- BaInP (Pnma): r2SCAN+rVV10 formation energy from the elements -0.97 eV atom⁻¹